First-principles data

WMoIrO9 [P4mm], at 3 GPa
functional: DFT (LDA)
remark: doubtful: the average over energy may be far from the value at the Fermi level itself, and can even change the other way
density of states within about 0.4 eV of the Fermi level: 0.295 states/eV per atom

Cd₃ZnSe₂Te₂ [P3m1]
functional: DFT-PBE
elastic constant C44: 12.29 GPa
Poisson's ratio (Hill average): 0.346
longitudinal speed of sound in a polycrystal: 3.277 km/s
transverse speed of sound in a polycrystal: 1.590 km/s
elastic Debye temperature: 168.8 K